r2SCAN+rVV10 run on clean β-Ga2O3(010) slab, surface Ga atom (bonded to 3 O, and to Cl of the adsorbate; 0.2 Å below the adsorbate-free surface's top heavy atom; one of 2 alike) beside reacted BCl3 (split into BCl2 (on Ga and O) and Cl (on Ga)), adsorbed at an areal density of 0.73/nm² (remark: the surface is metastable, as it has a lower form; other products may be lower) finished: length of the shortest gallium–oxygen bond = 1.75 Å, longest Ga-O bond distance = 1.87 Å, surface–adsorbate Ga–Cl bond length = 2.35 Å